Computed values

| Formula | Symmetry | Functional | Result |
|---|---|---|---|
| Ba₂PdAu₃Ga₄ | P4̄m2, #115 | r²SCAN | shear modulus G 19.4 GPa; Young's modulus E 53.3 GPa; Poisson ratio 0.37; theoretical density 9.27 g/cc; incompressibility K 69.4 GPa; universal anisotropy index (5G_V/G_R + K_V/K_R − 6) 1.1 |
| Y₄MnOS₆ | P6₃mc, #186 | r²SCAN | electric field gradient V_zz at Mn 0.56 ×10²¹ V/m²; asymmetry parameter of the electric field gradient at Mn 0.00; Mn quadrupolar coupling constant C_Q (absolute value) 4.48 MHz; maximum manganese nuclear quadrupole resonance (NQR) frequency 1.34 MHz; electric field gradient V_zz at O 0.70 ×10²¹ V/m²; asymmetry parameter of the electric field gradient at O 0.00 |